When VPtGe in No. 11 ((100) in-plane biaxial strain of +1.5%) is calculated with rMS-RPBEl, the density of states N(E) averaged over approximately EF ± 0.2 eV is 0.530 states/eV per atom. When CaHgNi4 in No. 216 is calculated with OFR2, the magnetization M is 0.0 μB per atom.